Computed values

Formula  Space group  Case  Theory  Remark  Result
MgCd3Zn2S6  P3m1  -3% biaxial strain in the (11-20) plane, other dimensions held  HSE  doubtful: two programs disagree under PBEsol  strain energy 21.18 meV/atom
BaSrHf2O6  P4/mmm  -  r²SCAN  -  volume 14.1 Å^3/atom
rock-salt tantalum carbide  -  -  MS1  -  density of states within about 0.2 eV of the Fermi energy 0.300 states/eV per atom; average Fermi velocity 9.920 10⁵ m/s
KLiZnTe2  I-4m2  -  WC  -  calculated band gap 1.51 eV